Simulation summary

According to r²SCAN, Tl2OsFeSc4 [P4/mmm, no. 123] has a calculated E_gap of 0.00 eV. According to r²SCAN, MgBe2H6 [C2] has a calculated E_gap of 5.64 eV.